DFT results

formula & case & functional & remark & result \\
\hline
InGaZnO4 (R3m) doped with tungsten to 7.7×10²⁰ atoms/cm³ (6.25% of the indium sites) & crystal with Ga and Zn in separate layers, periodic array of neutral dopants, at the undoped r2SCAN lattice, site symmetry 3m, no spin-orbit coupling & LAK on r2SCAN geometries & not checked against measurements; its carriers are neither clearly free nor bound & change in VBM energy due to doping, with the host atom cores as reference -0.002 eV; retained spectral weight at the valence band maximum (VBM) 99 %; tungsten character of the valence band edge 0.0 %; exchange splitting of the valence band maximum (minority minus majority spin) 0.002 eV; change in CBM energy due to doping, with the host atom cores as reference 0.013 eV; conduction-band-edge spectral weight after doping 88 % \\
InGaZnO4 (R3m) with Hf on 25% of the In sites (3.1×10²¹ cm⁻³) & crystal with Ga and Zn in separate layers, periodic array of neutral dopants, at the undoped r2SCAN lattice, no spin-orbit coupling & TASK on r2SCAN geometries & not checked against measurements & change in VBM energy due to doping, with the host atom cores as reference 0.027 eV; retained spectral weight at the valence band maximum (VBM) 98 %; hafnium character of the valence band edge 0.1 %; change in CBM energy due to doping, with the host atom cores as reference 0.024 eV; conduction-band-edge spectral weight after doping 97 %; Hf character of the CBM 2.6 % \\
Si:Ge (Fd-3m, [Ge] = 3.9×10²⁰ cm⁻³, 0.781% of Si sites) & periodic array of neutral dopants, at the undoped r2SCAN lattice, no spin-orbit coupling & TASK on r2SCAN geometries & not checked against measurements & change in VBM energy due to doping, with the host atom cores as reference 0.005 eV; retained spectral weight at the valence band maximum (VBM) 100 %; germanium character of the valence band edge 1.3 %; change in CBM energy due to doping, with the host atom cores as reference 0.002 eV; conduction-band-edge spectral weight after doping 100 %; Ge character of the CBM 0.9 % \\
P42/mnm SnO2 containing 8.6×10²⁰ Cl atoms/cm³ in place of 1.56% of the O atoms & periodic array of neutral dopants, at the undoped r2SCAN lattice, site symmetry mm2, no spin-orbit coupling & LAK on r2SCAN geometries & not checked against measurements; another form is close in energy, and other methods may prefer it & change in VBM energy due to doping, with the host atom cores as reference -0.021 eV; retained spectral weight at the valence band maximum (VBM) 96 %; chlorine character of the valence band edge 0.5 %; change in CBM energy due to doping, with the host atom cores as reference -0.015 eV; conduction-band-edge spectral weight after doping 99 %; Cl character of the CBM 0.7 % \\
P-substituted 4H-SiC (P63mc, dopant concentration 3.8×10²⁰ cm⁻³, 0.781% of Si positions) & periodic array of neutral dopants, site beside 4 C (quasi-cubic), at the undoped r2SCAN lattice, site symmetry 3m, no spin-orbit coupling & r2SCAN meta-GGA & not checked against measurements; another form is close in energy, and other methods may prefer it & change in VBM energy due to doping, with the host atom cores as reference -0.012 eV; retained spectral weight at the valence band maximum (VBM) 99 %; phosphorus character of the valence band edge 0.1 %; change in CBM energy due to doping, with the host atom cores as reference -0.030 eV; conduction-band-edge spectral weight after doping 96 %; P character of the CBM 1.7 % \\
Si (Fd-3m) with Te on 1.56% of the Si sites (7.7×10²⁰ cm⁻³) & periodic array of neutral dopants, at the undoped r2SCAN lattice, no spin-orbit coupling & r2SCAN meta-GGA & not checked against measurements & change in VBM energy due to doping, with the host atom cores as reference -0.090 eV; retained spectral weight at the valence band maximum (VBM) 98 %; tellurium character of the valence band edge 2.8 %; change in CBM energy due to doping, with the host atom cores as reference -0.172 eV; conduction-band-edge spectral weight after doping 83 %; Te character of the CBM 9.1 % \\
3C-SiC (F-43m) with N on 3.7% of the C sites (1.8×10²¹ cm⁻³) & periodic array of neutral dopants, at the undoped r2SCAN lattice, no spin-orbit coupling & HSE06 on r2SCAN geometries & not checked against measurements & change in VBM energy due to doping, with the host atom cores as reference -0.075 eV; retained spectral weight at the valence band maximum (VBM) 96 %; nitrogen character of the valence band edge 0.9 %; change in CBM energy due to doping, with the host atom cores as reference -0.134 eV; conduction-band-edge spectral weight after doping 99 %; N character of the CBM 1.6 % \\
Si:Bi (Fd-3m, [Bi] = 2.3×10²⁰ cm⁻³, 0.463% of Si sites) & periodic array of neutral dopants, at the undoped r2SCAN lattice, no spin-orbit coupling & TASK on r2SCAN geometries & not checked against measurements & change in VBM energy due to doping, with the host atom cores as reference -0.010 eV; retained spectral weight at the valence band maximum (VBM) 100 %; bismuth character of the valence band edge 0.8 %; change in CBM energy due to doping, with the host atom cores as reference -0.039 eV; conduction-band-edge spectral weight after doping 96 %; Bi character of the CBM 2.6 % \\